First-principles data

Q: What does DFT (PBE) give for the (010) facet of Pd2GeSi in Pmc2_1 (12.6 Å thick film)?
A: The work function is 4.33 eV.

Task: estimate the r2SCAN meta-GGA result for a neutral Si vacancy (site 3 of 3) in a sheet of Si3H (32-atom cell).
Answer: work function 4.74 eV

Q: What does DFT (PBEsol) give for the (10-10) surface of C14 Laves phase NbFe2 in P63/mmc (4.1 Å film)?
A: The work function is 4.35 eV.

Task: estimate the DFT (PBE) result for the (100) surface of YScPb in I4/mmm (6.7 Å film).
Answer: work function 3.49 eV

Task: estimate the DFT-LDA result for the (110) facet of rock-salt CdSe (6.0 Å thick film).
Answer: work function 5.12 eV

Q: What does AM05 give for the (010) surface of Nb2WMo3 in Cmm2 (9.0 Å film)?
A: The work function is 4.50 eV.

Q: What does DFT (PBE) give for a nanosheet of MoReS4?
A: The work function is 4.45 eV.

Q: What does r2SCAN meta-GGA give for the (110) facet of NbZrCN in P4/mmm (9.0 Å thick film)?
A: The work function is 2.91 eV.

Q: What does DFT (PBEsol) give for the (100) facet of Hf4TiC5 in C2/m (13.9 Å thick film)?
A: The work function is 3.79 eV.

Task: estimate the PW91 result for the (001) facet of NaCl-type InTe (9.4 Å thick film).
Answer: work function 4.47 eV

Task: estimate the LDA+SOC result for the (001) facet of In in Im-3m (11.2 Å thick film).
Answer: work function 4.13 eV
Measurements on In (I4/mmm) find a work function of 4.09 eV (polycrystal, photoelectric effect).

Q: What does DFT-LDA give for a film, in (100) orientation, of Zr4PtZn (~11 Å thick ({001} of the parent tetragonal lattice))?
A: The work function is 4.06 eV.

Q: What does LDA+SOC give for a sheet of HfSeTe in P3m1 (2 layers) (remark: doubtful)?
A: The work function is 4.98 eV.

Task: estimate the DFT (PBE) result for the (11-20) facet of MoN in P6_3/mmc (5.6 Å thick film).
Answer: work function 4.27 eV
In experiments on MoN (phase not stated), the work function is 5.33 eV (capacitor top electrode material).

Q: What does PBE+D3(BJ) give for a nanosheet of ZrTe2 in P-3m1 (3-layer)?
A: The work function is 4.89 eV.

Task: estimate the DFT-LDA result for a nanosheet of TaMoO4 in Pm (thickness 1 layer).
Answer: work function 7.89 eV

Q: What does DFT-LDA give for the (001) facet of B27 TiSi (19.9 Å thick film)?
A: The work function is 4.29 eV.

Task: estimate the DFT (PBEsol) result for the (100) facet of Fe3Co in Pmma (5.9 Å thick film).
Answer: work function 4.98 eV

Task: estimate the DFT (PBEsol) result for the (11-20) facet of VSiC2 in R3m (9.3 Å thick film).
Answer: work function 4.52 eV

Task: estimate the DFT (PBEsol) result for a film, in (111) orientation, of Fe (thickness: approx. 8 Å) (remark: doubtful).
Answer: work function 5.30 eV

Task: estimate the DFT (PBE) result for a film, in (0001) orientation, of TaGe2 (thickness ~11 Å, Si replacing the outermost Ge atoms).
Answer: work function 4.31 eV

Q: What does HSE03 give for a (101) film of Ni2TlS2 (about 7 Å thick, with Te for the outermost S) (remark: doubtful: this k-mesh is coarse for a metal)?
A: The work function is 4.61 eV.

Task: estimate the DFT (PBEsol) result for the (010) facet of AgSe in C2/c (8.2 Å thick film).
Answer: work function 5.05 eV

Task: estimate the WC result for the (001) surface of B20 PtAl in P213 (9.8 Å film).
Answer: work function 4.59 eV

Q: What does r2SCAN meta-GGA give for the (001) facet of cubic ZrN (20.5 Å thick film)?
A: The work function is 2.08 eV.
Experimentally, ZrN (Fm-3m) has a work function of 3.9 eV.

Q: What does r2SCAN meta-GGA give for the (010) surface of Ni4GeSi in Pmn21 (10.0 Å film)?
A: The work function is 4.68 eV.

Task: estimate the DFT (PBE) result for a nanosheet of ZrTeSe.
Answer: work function 4.99 eV

Q: What does WC give for the (10-10) facet of Ba2TiNbS6 in P-3m1 (11.7 Å thick film)?
A: The work function is 3.61 eV.

Task: estimate the PW91 result for the (100) facet of AuCu2Sn in Ama2 (4.4 Å thick film).
Answer: work function 4.51 eV

Q: What does DFT-LDA give for the (110) facet of Sc2ZnPb in P4/mmm (7.4 Å thick film)?
A: The work function is 4.19 eV.

Q: What does DFT (PBEsol) give for the (100) surface of Mg2SnSiN4 in I-4 (7.1 Å film)?
A: The work function is 5.42 eV.

Task: estimate the DFT (PBEsol) result for the (10-11) facet of RuIr in P-3m1 (9.1 Å thick film).
Answer: work function 5.05 eV